Computed values

Formula; Symmetry; Method; Remark; Mixing energy relative to MgLaCuZn and MgLaAuZn in the F-43m structure [meV/atom]
Au1 Cu2 La3 Mg3 Zn3; Imm2; AM05; doubtful: it includes the strain energy of another functional's geometry; 1.467